Compound, Space group, Case, Method, Remark, Result
reaction Ru(C6H6)(chd)* → Ru(chd)* + C6H6* on Ru(0001), -, "chd: 1,3-cyclohexadiene", harmonic transition-state theory on RPBE//rev-vdW-DF2, "the path may rise further; only an estimate, as no saddle converged; the reactant is unbound in this method, so this means little", log10 k_fwd (s⁻¹) at 200 °C -0.3; log10 k_fwd (s⁻¹) at 300 °C 1.9; log10 k_fwd (s⁻¹) at 400 °C 3.5
single Ru adatom on the Ti(0001) surface, -, -, transition-state theory on r2SCAN+rVV10 with PBEsol's prefactor, this method missed its lab check on barriers, single-path hopping rate in the most favourable direction at 25 °C 7.3e+08 s⁻¹; single-path hopping rate in the most favourable direction at 100 °C 3.7e+09 s⁻¹; single-path hopping rate in the most favourable direction at 250 °C 2.4e+10 s⁻¹; single-path hopping rate in the most favourable direction at 400 °C 6.6e+10 s⁻¹
H-covered Ge(110), -, "reaction Si2H6(g) + H* → SiH3* + SiH4(g) (exchange with a surface group; the molecule's Si atom gives one of its own H atoms to the leaving group, and takes the surface's) at a surface Ge atom, 1.36 nm² supercell", ωB97M-V//r2SCAN+rVV10, not checked against measurements, "adsorption energy before reaction (negative if bound) -0.30 eV; E_rxn (separated products vs. separated reactants) -0.42 eV; energy of reaction from isolated reactants to adsorbed products, before any product desorbs -0.61 eV; E_des of the gaseous product 0.20 eV"
Pt(MeCp)Me3 adsorbed on β-Si3N4(0001) with 6.0 F and 6.0 NH per nm², -, "coverage 0.67 × 10¹⁴ cm⁻², molecular state", r2SCAN+rVV10, not checked against measurements, "adsorption energy, defined as E(adsorbate/surface) − E(surface) − E(free adsorbate) -0.60 eV"
cubic zinc-blende ZnO with 33.3% of the cations substituted by Ca, -, "zero pressure, one Zn32Ca16O48 SQS", DFT (PBEsol), not checked against measurements, lattice parameter a 4.736 Å
Al(CH3)3* + RhCl(CO)2* → Al(CH3)3Cl* + Rh(CO)2* on RhAl(110) (Al/Rh termination), -, -, harmonic transition-state theory on r2SCAN+rVV10//rev-vdW-DF2, the same calculation in rev-vdW-DF2 missed its lab check on barriers; a pose with a barely broken bond is lower, "log₁₀(k_−1/s⁻¹), reverse step, per site with θ = 1 for each reacting adsorbate, T = 300 °C 8.3"
reaction [Cu(H2O)6]²⁺ + HPO4²⁻ ⇌ [Cu(HPO4)(H2O)4] + 2 H2O in aqueous solution, -, "ligand, in any protonation state: phosphate", r2SCAN-D4/SMD//B3LYP-D4 with no outer waters, the same calculation in ωB97M-V/SMD missed its lab check; the method's mean absolute error on like measurements is 8.8 log units, decadic logarithm of the complexation constant at 25 °C 18.5
YNb6Sn6, "P6/mmm, hexagonal", at the r2SCAN equilibrium geometry, r2SCAN + Boltzmann transport with a constant mean free path, not checked against measurements, three-axis-averaged transverse orbital Δρ/ρ(0) at Bℓ = 100 T nm (ℓ the mean free path) 4.3 %; three-axis-averaged transverse orbital Δρ/ρ(0) at Bℓ = 1000 T nm (ℓ the mean free path) 62 %; orbital LMR at B × MFP = 100 T nm (mean of three axes) 1.9 %; orbital LMR at B × MFP = 1000 T nm (mean of three axes) 16 %
Al3Ir, "P6_3/mmc, hexagonal", -, LAK, not checked against measurements; the lattice has imaginary phonons at 295 K in one or more functionals, "G/A (ballistic) across (0001) 0.338 ×10¹⁵ S/m²; G/A (ballistic) across (10-10) 0.235 ×10¹⁵ S/m²; G/A (ballistic) across (11-20) 0.237 ×10¹⁵ S/m²; G/A (ballistic) across (10-11) 0.257 ×10¹⁵ S/m²; ⟨G/A⟩ in the ballistic limit, averaged over all plane normals 0.271 ×10¹⁵ S/m²"
the reaction H2* + Br* → HBr* + H* on Si-terminated C54-TiSi2(111), -, -, harmonic transition-state theory on optB88-vdW//rev-vdW-DF2, the same calculation in rev-vdW-DF2 missed its lab check on barriers; DFT didn't follow the whole path, "log10 k_fwd (s⁻¹ per site, unit coverages) at 200 °C -0.2; log10 k_fwd (s⁻¹ per site, unit coverages) at 300 °C 1.4; log10 k_fwd (s⁻¹ per site, unit coverages) at 400 °C 2.6; log₁₀(k_−1/s⁻¹), reverse step, per site with θ = 1 for each reacting adsorbate, T = 300 °C 10.6"
amorphous In-Ga-Zn oxide (In:Ga:Zn = 3:1:2), -, "O atom (bonded to 1 Ga and 3 Zn; to 1 Ga and 2 Zn without the defect; 3.96 Å from the defect) at an O vacancy (charge +2; the missing O was bonded to 1 In and 3 Zn; nearest metals Zn at 2.2 Å, In at 2.3 Å, Zn at 2.5 Å, Zn at 2.5 Å and Zn at 3.4 Å)", DFT (r2SCAN), "not checked against measurements; a learned potential made the glass; without the cell's charged background, about 0.2 eV higher per unit of positive charge; with the core hole its sign may differ", "ΔEB(O 1s, initial state) with respect to the pristine-film O average 0.69 eV; initial-state contribution to the O 1s binding energy shift, referenced to the same atom with no defect present 0.56 eV"
β-Ga2O3, -, "scandium dopant on a gallium site, Ga_oct site, q = 0", hybrid DFT (HSE06), -, Sc self-force constant along the softest principal axis 14.7 eV/Å²; on-site IFC of Sc (intermediate axis) 19.7 eV/Å²; largest eigenvalue of the on-site force-constant matrix of Sc 21.4 eV/Å²
Al3Ti, I4/mmm, "free-standing 0.79 nm diameter [100] nanowire, D022 structure, 12 atoms per repeat, as Al9Ti3, 300 K, current along the wire", RPBE on rescaled r2SCAN geometries, not checked against measurements; very sensitive to the Fermi level, ballistic conductance G with a rigid -0.2 eV shift of the Fermi level 2.88 G₀; ballistic conductance G with a rigid -0.1 eV shift of the Fermi level 2.79 G₀; ballistic conductance G with a rigid +0.1 eV shift of the Fermi level 1.89 G₀; ballistic conductance G with a rigid +0.2 eV shift of the Fermi level 2.45 G₀
gaseous SnCl2(SMe2), -, -, PBE0-D3(BJ), -, "shortest Sn-Cl bond length (center to ligand) 2.409 Å; upper end of the range of central Sn to ligand Cl distances 2.425 Å; Sn-S bond distance, center to ligand 2.772 Å; intrinsic atomic orbital (IAO) charge of the central Sn atom 0.62 e; net Bader charge on the Sn center 1.15 e"
face-centered cubic Ag, -, substitutional titanium, RPBE, the same calculation in PBEsol missed its lab check, "defect relaxation volume -1.1 Å^3; strain derivative of the formation energy under tensile biaxial strain in the (111) plane 6 meV/%; strain coefficient of the formation energy for uniaxial stress along [100], tension positive 1 meV/%"
gaseous Ru(EtCp)Et(CO), -, name: carbonyl(ethyl)(ethylcyclopentadienyl)ruthenium, ωB97X-D3(BJ), -, energy of zero-point vibrations 5.872 eV
gas-phase dissociation AlH2(NEt2) → AlH(NEt2) + H, -, -, r2SCAN-D4//ωB97X-D3(BJ), not checked against measurements, energy required to break the bond at T = 0 K 3.44 eV
an O vacancy with added 2 H near the interface of amorphous Al2O3 on bixbyite In2O3(001), -, 5.2 Å into the amorphous Al2O3 from interface 1, DFT (r2SCAN), one site in one model; a nearby site is lower; a lower state of another sort isn't counted; a lower structure may be missing; not checked against measurements, "binding energy against dissociation into 2 free H atoms (positive = bound), with charge +2 conserved 6.79 eV; binding energy (positive if bound) relative to 2 free H atoms (Fermi level at the CBM of bixbyite In2O3) 6.79 eV"
baddeleyite (ZrO2), -, "germanium dopant on a zirconium site, total magnetization (μB): 1 for q = +1, 0 for q = 0", HISS, -, total mass-weighted distortion ΔQ (+1/0) 2.58 amu^½ Å; largest single-atom relaxation between charge states +1 and 0 0.14 Å
amorphous InGaZnO4 with 6.9 OH per nm², -, "C atom (in a molecule with no bond to the surface; bonded to 3 H and N; one of 2 alike) of intact adsorbed SiMe3(NMe2), coverage 0.86 per nm²", r2SCAN ΔSCF on r2SCAN+rVV10 geometries, "not checked against measurements; one small patch, and a learned potential made the glass; the surface is metastable, as it has a lower form", "C 1s CLS (reference: C bonded to 3 H and 1 N in gaseous TMSDMA) -0.62 eV; initial-state contribution to ΔEB(C 1s), referenced to the C site with one N and 3 H neighbors in (CH3)3SiN(CH3)2(g) 0.36 eV; C 1s final-state shift relative to C bonded to 3 H and N in gas-phase DMATMS -0.98 eV"
CoSi, "P2_13, cubic", iron dopant on a cobalt site, RPBE + defect scattering theory, "not checked against measurements; only the initial slope, as a whole at.% may add far less; it's magnetic in only some functionals", specific residual resistivity (dilute limit) 563 μΩ cm per at.%
the gas-phase reaction V(OSiMe3)4 → V(OSiMe3)3 + OSiMe3, -, -, ωB97M(2)//PBE0-D3(BJ), not checked against measurements, BDE_298 421.1 kJ mol⁻¹
amorphous phase of In-Ga-Zn-O with 1:1:4 cation stoichiometry, -, "O atom (bonded to 1 In and 3 Zn; 3.44 Å from the defect) at interstitial H (charge +1; as a hydroxyl; nearest metals Ga at 2.5 Å, Zn at 2.5 Å, Zn at 2.5 Å, Zn at 2.6 Å and Zn at 2.9 Å)", LAK on r2SCAN geometries, such values missed their lab check; a learned potential made the glass, ¹⁷O NMR quadrupolar coupling parameter C_Q -1.84 MHz
(0001) facet of hexagonal wurtzite ZnO hydroxylated to 5.6 bridging OH sites per nm², -, "band of the antisymmetric C-H stretch of CH3 bonded to Si (6 modes per cell) at the reacting site after the step O-H* + SiMe3(NMe2) → O-SiMe3* + HNMe2, 1.1 nm² surface cell", rev-vdW-DF2, not checked against measurements; the slab has an unscreened polarization field; the product may have lower forms, IR intensity per cell with the field normal to the surface 35 km/mol